formula; symmetry; system; functional; remark; result
Tl4Cu3AgS4; I-42m; -; hybrid DFT (HSE06); doubtful: it includes the strain energy of another functional's geometry; ΔH_mix relative to TlCuS (P4/nmm) and TlAgS (P4/nmm) 16.62 meV per atom
ordered In1.25Ga0.25Al0.5O3; P1; +3% equibiaxial strain in (100), other strain components zero; DFT (r2SCAN); -; "lowest Γ-point phonon frequency excluding acoustic modes (imaginary reported as negative) 94.30 1/cm; direction-averaged optical dielectric constant 4.109; direction-averaged n(0) 2.027"
Rb4PbP2; R-3m; -; DFT (LDA); -; "elastic constant C33 16.10 GPa; elastic constant C44 5.30 GPa; VRH Poisson's ratio 0.333; vL (polycrystal) 2.515 km s⁻¹; transverse sound velocity vt of the polycrystalline aggregate 1.260 km s⁻¹; Debye temperature from elastic constants 123.8 K"
chalcopyrite BeSnAs2; I-42d; -; DFT (r2SCAN); -; "VRH shear modulus G 46.41 GPa; E_VRH 113.5 GPa; elastic constant C11 112.9 GPa; elastic constant C12 47.80 GPa; elastic constant C13 44.79 GPa"
Sr2MgCrO6; I4/m; -; PET-OMAD-S (machine-learned potential); -; incompressibility 141 GPa
NiAlGe; F-43m; 12 GPa; DFT (PBEsol); -; lowest Γ-point phonon frequency excluding acoustic modes (imaginary reported as negative) 248.5 1/cm
Au3Cu5; Cmmm; +2.4% equibiaxial strain in (001), other strain components zero; DFT (r2SCAN); -; "average DOS within approximately ±0.2 eV of the Fermi level 0.285 states/eV per atom; strain energy per atom 15.31 meV per atom; mean in-plane normal stress in the tension-positive convention 6.891 GPa"
ZnGe; Cm; -; DFT (r2SCAN); -; calculated band gap 0.00 eV
Pd5Hf; Cmmm; on the lattice of Pd5Zn; DFT (r2SCAN); -; "mean distance to the closest neighbouring atom 2.715 Å; average Hf-site bond length (12 nearest neighbors) 2.740 Å"
ZrSn2S2Se4; P3m1; -1.2% uniaxial strain along [0001]; MACE-MPA-0+D3(BJ) (machine-learned potential); -; lowest Γ-point phonon frequency excluding acoustic modes (imaginary reported as negative) 18.97 1/cm
ordered Sn0.4Ge0.6S0.4Se0.6; R3m; uniaxial [0001] strain of -2.25%; MACE-MPA-0 (machine-learned potential); -; volume 24.2 Å^3/atom
ordered Sc0.5In0.5N; R-3m; -; DFT (LDA); -; electron effective mass m* 0.70 m0
Pb2CdSe3; P-3m1; -; DFT (PBEsol); -; E_form -0.51 eV atom⁻¹
Ru3PtCu2Al6; I4mm; -; DFT (r2SCAN); -; E_form -0.69 eV atom⁻¹
ordered InP0.8Sb0.2; Imm2; -; DFT (PBEsol); -; volume 27.0 Å^3/atom
TlNaCdSnS4; I-4; -; PET-OMAD-S (machine-learned potential); -; volume 26.1 Å^3/atom